Computed values

Formula  Symmetry  Functional  Formation energy [eV per atom]
Pb3Zn2Te5  R-3m  PBEsol  -0.25